At the ωB97M-V/C-PCM//B3LYP-D4 level, H<sub>3</sub>PO<sub>4</sub>-aided aqueous hydrolysis of Si-O in Si(CH<sub>2</sub>NH<sub>2</sub>)(OH)<sub>2</sub>-OSiH<sub>3</sub>, a cluster model of a low-κ film or a silane monolayer (3 further explicit waters, etchant at 1 mol/L, associative path) (remark: this method missed its lab check) shows a Gibbs energy of the product complex relative to the separated reactants (25 °C) of -1.4 kJ/mol. At the LC-ωPBE-D3(BJ)/SMD//B3LYP-D4 level, the rupture of the Si–N linkage of the SiF<sub>2</sub>-NH moiety in a ring-shaped silicon nitride model cluster, SiF<sub>2</sub>NH(SiH<sub>2</sub>NH), by the HF<sub>2</sub>⁻ ion in water (3 further explicit waters, etchant at 1 mol/L, associative path) (remark: this method missed its lab check) shows a Gibbs energy of the product complex relative to the separated reactants (25 °C) of -147.9 kJ/mol.